First-principles data

Mo<sub>2</sub>TaC<sub>3</sub> in P-62m, #189; r2SCAN; volume: 10.7 Å³ per atom